Simulation summary

| Crystal | Symmetry | Functional | Result |
|---|---|---|---|
| SrPdBi2 | Cmcm, No. 63 | r2SCAN+rVV10 | lightness in the CIE L*a*b* color space 74; a* value 5; CIELAB b* 9; CIELAB chroma C* 10 |
| C17H12BrClN2O | P-1, No. 2 | r2SCAN+rVV10 | V_zz(O) -18.3 ×10²¹ V/m²; O quadrupolar asymmetry parameter η_Q 0.28; O quadrupolar coupling constant C_Q (absolute value) 11.3 MHz; highest ν_NQR(O) 3.35 MHz; V_zz(Br) 73.1 ×10²¹ V/m²; Br quadrupolar asymmetry parameter η_Q 0.09 |
| AuSnIrSe3 | Cmcm | DFT-r2SCAN | density of electronic states at ε_F 0.42 per eV per atom |
| La2CoTi3O10 | I-4m2 | r2SCAN+U | CBM effective mass 0.69 m₀ |
| BaNi4Ga2 | P4_2/mnm, No. 136 | DFT-r2SCAN | ρ × λ (worst axis) 28.7 ×10⁻¹⁶ Ω m²; spin polarisation of the current 40 % |
| CaAg2Al2 | I4/mmm, No. 139 | DFT-r2SCAN | Re ε_r at 633 nm wavelength -11; ε_2 at 633 nm 15 |
| C5H16NO5P | P-1, No. 2 | r2SCAN+rVV10 | first-neighbor distance r(H–O) 1.01 Å; first-neighbor distance r(C–H) 1.09 Å; first-neighbor distance r(C–N) 1.50 Å; first-neighbor distance r(P–O) 1.51 Å |
| BaLa5In6 | P2/m, No. 10 | DFT-r2SCAN | density of electronic states at ε_F 0.70 per eV per atom |